Calculations on Rb3Rh2Br9 (space group P6_3/mmc) with HSE06 yield a theoretical minimum direct energy gap of 2.52 eV and a bandgap calculated with spin–orbit coupling (SOC) of 2.42 eV.
Calculations on Rb4SnGeSe6 (space group P1) with HSE06 yield a theoretical minimum direct energy gap of 2.80 eV, a bandgap calculated with spin–orbit coupling (SOC) of 2.70 eV and a theoretical minimum direct band gap with spin-orbit coupling of 2.77 eV.
Calculations on NdAuO3 (space group Pbcm) with HSE06 (remark: 4f levels left out) yield a theoretical minimum direct energy gap of 3.59 eV, a bandgap calculated with spin–orbit coupling (SOC) of 3.53 eV and a theoretical minimum direct band gap with spin-orbit coupling of 3.53 eV.
Calculations on RbCu2TaTe4 (space group Ama2) with HSE06 yield a theoretical minimum direct energy gap of 1.79 eV, a bandgap calculated with spin–orbit coupling (SOC) of 1.71 eV and a theoretical minimum direct band gap with spin-orbit coupling of 1.76 eV.